DFT results

BaPt2Cd2 (No. 139) | PBEsol | magnetic moment 0.0 Bohr magnetons per atom
KTa2Nb2O6 (No. 123) | r2SCAN | total solar absorptance of a smooth, flat surface 62 % | visible light transmittance of a film 200 nm thick 0.0 %
Fr2NaAsI6 (No. 225) | r²SCAN+rVV10 | dn_avg/dP 51.75 10⁻³ per GPa | max. stress optical coefficient (SOC) 69.62 per TPa | largest longitudinal-mode acousto-optic figure of merit 156.9 10⁻¹⁵ s³/kg | maximum Brillouin figure of merit n⁷p²/(ρv) 628.7 10⁻⁹ m² s/kg
SrCdAsH (No. 156) | HSE06 | calculated E_g (direct) 1.89 eV
Bi3O2SI3 (No. 99) | HSE06 | calculated E_g (direct) 1.33 eV
BeSnF4 (No. 11) | r2SCAN | crystal density 3.91 g/cc | energy relative to the most stable decomposition products 4 meV atom⁻¹ | cohesion energy 4.71 eV/atom
SrPtSb (No. 187) | PBEsol | volume 26 Å³ per atom
RbSbB6O12 (No. 148) | r²SCAN+rVV10 | lowest optical phonon frequency at Γ 17 cm^-1 | top of the phonon spectrum at Γ with the LO–TO correction applied 1517 cm^-1
PbWO4 (No. 13) | HSE06 | calculated E_g (direct) 3.80 eV | crystal density 8.11 g/cc | energy relative to the most stable decomposition products 28 meV atom⁻¹ [expt.: PbWO4 (scheelite, I41/a): band gap 3.9 eV; PbWO4 (tetragonal, I41/a): density 8.23 g/cm³]
PdTlSb (No. 198) | r2SCAN | formation energy from the elements -0.2 eV/atom
half-Heusler ScPtSb (F-43m) | HSE06 | calculated E_g (direct) 1.31 eV
ordered GeTe0.5Se0.5 (No. 160) | r²SCAN+rVV10 | energy relative to the most stable decomposition products 16 meV atom⁻¹